Task: estimate the PBEsol on HSE06 geometries result for the Si_Hf-Si_Hf complex in monoclinic HfO2 (charge +1, spin 1/2, about C1 symmetry, nucleus: O with 3 Hf at 2.06 to 2.18 Å, 2.56 Å from the atom with the most spin).
Answer: ¹⁷O isotropic hyperfine coupling constant -5.35 MHz, ¹⁷O anisotropic HFCC A_aniso (A∥ = A_iso + 2A_aniso) -3.29 MHz, quadrupolar coupling constant χ of oxygen-17 -1.11 MHz and Voronoi spin population of the atom 0.020 electrons

Q: What does PBEsol on HSE06 geometries give for the Si_Zr-Ge_Zr complex in m-ZrO2 (charge -1, spin 1/2, about C1 symmetry, nucleus: O with 1 Ge at 1.82 Å and 2 Zr at 2.11 to 2.18 Å, 1.82 Å from the atom with the most spin) (remark: this charge is never the stable one)?
A: The ¹⁷O isotropic hyperfine coupling constant is -43.7 MHz, the ¹⁷O anisotropic HFCC A_aniso (A∥ = A_iso + 2A_aniso) is -9.81 MHz, the quadrupolar coupling constant χ of oxygen-17 is -4.55 MHz and the Voronoi spin population of the atom is 0.062 electrons.